First-principles data

r²SCAN predicts that the (331) surface of Ir2GaAl (Fm-3m) has a work function of 4.8 eV.

HSE06 predicts that Ag6GeO4(SO4) (I41/amd, no. 141) has a net magnetic moment of 0.0 μB/atom.

r²SCAN gives HfNiPd (P4/nmm) a net magnetic moment of 0.0 μB/atom.

r2SCAN+rVV10 predicts that the (111) surface of CsRbPdGe2 (C2) has a surface energy of 0.4 J/m2.

r2SCAN+rVV10 gives CaSnF6 (P-31c, no. 163) a volume of 15 Å³/atom.

HSE06 predicts that InGaZrSn4O13 (C2/m, no. 12) has a calculated least direct gap of 3.40 eV, a calculated band gap with spin-orbit coupling of 3.40 eV, a density of 6.31 g/cm³ and an energy above competing phases of 36 meV/atom.

HSE06 predicts that Be3TeSe2 (Cmc21, no. 36) has a calculated least direct gap of 3.61 eV.

r²SCAN gives Na5AuO3 (Ibam, no. 72) a volume of 15 Å³/atom.

r²SCAN gives AgVMoO5(TeO3) (P21/c, no. 14) a density of 4.67 g/cm³ and a cohesive energy of 4.87 eV/atom.

r²SCAN predicts that TiTaAl2 (I4/mmm, no. 139) has a root-mean-square Fermi velocity of 5.39 10⁵ m/s, a plasma frequency along a of 5.03 eV, a plasma frequency along b of 5.03 eV and a plasma frequency along c of 5.05 eV.

a learned potential, on a structure that the potential relaxed and DFT didn't predicts that La7Ni8ZrO32 (P1, no. 1) has a volume by a learned potential, on a structure that it relaxed and DFT didn't of 12.30 Å³ per atom, a formation energy by a learned potential, on a structure that it relaxed and DFT didn't of -1.910 eV per atom and an energy above rivals by a learned potential, on a structure that it relaxed and DFT didn't of 222 meV per atom.

r²SCAN gives SmNiGe (Pnma, no. 62) (remark: 4f moments left out) a net magnetic moment of 0.0 μB/atom.